Simulation summary

DFT (r2SCAN) predicts that cubic CdTe in F-43m, cubic (pure shear stress on the (111) plane in the [-1-12] direction) has a frequency of the softest non-translational phonon mode in a small supercell under 21% shear strain (negative values denote imaginary modes) of 0.75 THz and a frequency of the softest non-translational phonon mode in a small supercell under 24.5% shear strain (negative values denote imaginary modes) of 0.68 THz.
DFT (r2SCAN) predicts that cubic TiN in Fm-3m, cubic (pure shear stress on the (111) plane in the [11-2] direction) (remark: past the first instability in r2SCAN) has a frequency of the softest non-translational phonon mode in a small supercell under 17.5% shear strain (negative values denote imaginary modes) of -1.42 THz, a frequency of the softest non-translational phonon mode in a small supercell under 21% shear strain (negative values denote imaginary modes) of -2.51 THz, a frequency of the softest non-translational phonon mode in a small supercell under 24.5% shear strain (negative values denote imaginary modes) of -3.45 THz and a frequency of the softest non-translational phonon mode in a small supercell under 38.5% shear strain (negative values denote imaginary modes) of -9.91 THz.
DFT (r2SCAN) gives tetragonal Sn in I41/amd, tetragonal (A5-type structure, uniaxial tensile stress along [100], all other stress components zero) a lowest phonon frequency at 4.4% tensile strain (small-supercell wavevectors, translational modes excluded, negative if imaginary) of 0.94 THz.
DFT (r2SCAN) gives InN in P63mc (wurtzite structure, in shear on (10-10) along [-12-10], other stresses relaxed) a frequency of the softest non-translational phonon mode in a small supercell under 21% shear strain (negative values denote imaginary modes) of 1.79 THz.